Calculated properties

[r2SCAN meta-GGA] Si in place of C close to the boundary between the SiO2 film and the 4H-SiC(11-20) substrate, 4H-SiC region, 2.0 Å from interface no. 1, 4 Si in the site's first coordination shell (remark: one site in one model; one charge is only metastable; includes a wider rearrangement of the stack; the same calculation in HSE06 missed its lab check): transition level above valence band of 4H-SiC (0/-1) = 2.72 eV, transition level above valence band of 4H-SiC (-1/-2) = 3.04 eV
[r2SCAN meta-GGA] C dangling bond (backed by three Si) with added SH near the interface of Al2O3 on 4H-SiC(0001), 1.1 Å from the Al2O3/4H-SiC(000-1) C-face interface (interface 2), on the 4H-SiC side (remark: one site in one model; the glass itself may hold the carrier; a lower structure may be missing; the passivant doesn't stay bonded at the defect; the defect moves or rebonds away from this site; its depth differs with its charge; the same calculation in HSE06 missed its lab check): transition level above valence band of 4H-SiC (-1/-2) = 2.52 eV